Formula	System	Functional	Remark	Result
bilayer of WSiGeN4 (N-Si-N-W-N-Ge-N from the bottom) on WSi2N4 sliding from AbBcBbA BaAcAaB to AbBcBbA CbBaBbC stacking	bottom-up stacking notation, uppercase anions, strained into a commensurate 1×1 cell	optB86b-vdW	not checked against measurements; this method probably binds layers somewhat too strongly	interlayer binding energy (in AbBcBbA BaAcAaB stacking) 30.27 meV/Å²; sliding barrier (out of AbBcBbA BaAcAaB stacking) 44.01 meV per unit cell; sliding barrier per area (out of AbBcBbA BaAcAaB stacking) 5.912 meV/Å²; sliding barrier (out of AbBcBbA CbBaBbC stacking) 0.56 meV per unit cell
a single Mg adatom on Os(0001)	-	PBEsol	the same calculation in r2SCAN+rVV10 missed its lab check on metal adatoms	adsorption energy from the free atom (negative if bound) -2.723 eV
bare bixbyite In2O3(111)	F atom (in F5W; bonded to W; F-W 1.88 Å) of reacted WF6 (split into F5W (on In and O) and F (on In)), coverage 0.56 per nm²	PBEsol ΔSCF on r2SCAN+rVV10 geometries	its lab check passed, but had no case like this; other products may be lower; less sure, as electrons probably drifted into a level that the hole pulls down	core-level F 1s binding energy (from the vacuum level of the adsorbate-free surface, calibrated to one measured line) 690.27 eV
vapor-phase conversion of Co(CH2CHCH2)(CO)3 to Co((CH3)3CNH)(CO)3 by protonolysis with (CH3)3CNH2 (byproduct CH3CHCH2)	-	ωB97M-V//ωB97X-D3(BJ)	-	Eckart tunneling factor at the highest transition state (100 °C, triplet path) 7.3; Eckart tunneling factor at the highest transition state (200 °C, triplet path) 3; Eckart tunneling factor at the highest transition state (300 °C, triplet path) 2; Eckart tunneling factor at the highest transition state (400 °C, triplet path) 1.7
amorphous In-Ga-Zn oxide (In:Ga:Zn = 2:1:3)	O atom (bonded to 2 In and 2 Zn; 3.67 Å from the defect) at interstitial H (charge -1; as H on metal; nearest metals Ga at 1.6 Å, In at 1.9 Å, Zn at 2.7 Å, Zn at 3.0 Å and Ga at 3.2 Å)	HSE06 on r2SCAN geometries	such values missed their lab check; a learned potential made the glass; usually not the lowest form at this charge	quadrupole coupling C_Q of ¹⁷O -2.40 MHz
amorphous InGaZnO_x (In/Ga/Zn molar ratio 3/2/1)	O atom (of a hydroxyl; neighbours Zn at 2.01 Å (which has 4 O), Ga at 2.03 Å (5 O), Zn at 2.12 Å (4 O); H at 0.992 Å; 0.99 Å from the defect) at interstitial H (charge +1; as a hydroxyl; nearest metals Ga at 2.4 Å, Zn at 2.4 Å, Zn at 2.6 Å, In at 2.6 Å and In at 2.7 Å)	HSE06 on r2SCAN geometries	such values missed their lab check; a learned potential made the glass	quadrupole coupling C_Q of ¹⁷O -4.57 MHz; field-gradient asymmetry η 0.80
amorphous InGaZnO_x (In/Ga/Zn molar ratio 5/1/6)	O atom (bonded to 3 In and 1 Ga; 3.90 Å from the defect) at an O vacancy with one H 2.4 Å away (charge -1; as H on metal; the missing O was bonded to 1 In and 2 Zn; the metals nearest to the vacant site are Zn at 1.5 Å, Zn at 1.6 Å, In at 2.4 Å, Zn at 2.8 Å and Zn at 2.9 Å)	LAK on r2SCAN geometries	such values missed their lab check; a learned potential made the glass; it may ionize in a larger cell; metals trap two of the electrons, and in HSE06 such forms are almost never as stable as charge +1; the sign means little, as η is near 1	quadrupole coupling C_Q of ¹⁷O -1.93 MHz
silicon nitride wet-etch step in which aqueous F⁻ with NH4⁺ breaks the Si-N bond of the model cluster Si(NH2)2(OH)-NH2	extra explicit H2O: 3, etchant: 1 mol/L, preassociated, mechanism: associative	ωB97M-V/SMD//B3LYP-D4	this method missed its lab check	electronic energy of the reactant complex relative to the separated reactants -50.2 kJ/mol; electronic energy of the first transition state relative to the separated reactants (Si-F forms) -18.8 kJ/mol; electronic energy of the intermediate relative to the separated reactants (adduct) -81.4 kJ/mol; electronic energy of the second transition state relative to the separated reactants (Si-N breaks) -52.7 kJ/mol; electronic energy of the product complex relative to the separated reactants -123.3 kJ/mol
In-Zn-O in the amorphous phase (In:Zn at. ratio 1:5)	O atom (bonded to 4 Zn; 2.88 Å from the defect) at an O vacancy holding two H (charge +2; as one H on metal and a hydroxyl; the missing O was bonded to 4 Zn; nearest metals Zn at 1.7 Å, Zn at 2.0 Å, Zn at 2.2 Å, Zn at 2.6 Å and In at 3.1 Å)	LAK on r2SCAN geometries	such values missed their lab check; a learned potential made the glass; includes a lasting rearrangement of the glass	quadrupole coupling C_Q of ¹⁷O 3.68 MHz
α-cristobalite SiO2(101) with 4.9 single silanols per nm²	band of the Si-O stretch of O bonded to Hf and Si (mixed with the Hf-O stretch of O bonded to Hf and Si; one mode per cell) at the reacting site after the step O-Hf(OMe)3* + H2O → O-Hf(OH)(OMe)2* + MeOH (earlier: Hf(OMe)4 monomer binds at O-H and loses OMe as MeOH), 1.6 nm² cell	PBEsol	not checked against measurements; the product may have lower forms	infrared intensity (per cell, field normal to the surface) 380 km/mol
HCOO(a) → CO2(a) + H(a) on the Pt(111) facet	-	harmonic transition-state theory on rev-vdW-DF2	this method missed its lab check on barriers	log10 of the forward rate constant in s⁻¹ (200 °C) 3.1; log10 of the forward rate constant in s⁻¹ (300 °C) 4.9; log10 of the forward rate constant in s⁻¹ (400 °C) 6.1; log10 of the backward rate constant in s⁻¹ (300 °C, per site at unit coverages) -2.0
monoclinic HfO2(-111) hydroxylated to 2.3 bridged and 2.3 terminal OH groups/nm²	surface Hf atom (bonded to 6 O, and to O of the adsorbate; 1.5 Å below the adsorbate-free surface's top heavy atom) beside the adsorbed product of the step O-HfBr3* + H2O → O-HfBr2(OH)* + HBr (earlier: HfBr4 binds at O-H and loses Br as HBr), adsorbate coverage of 0.76 per nm²	PBEsol ΔSCF on r2SCAN+rVV10 geometries	its lab check passed, but had no case like this; the product may have lower forms; less sure for a transition metal in a compound	core-level Hf 4f7/2 binding-energy shift (relative to the substrate's own line) 0.15 eV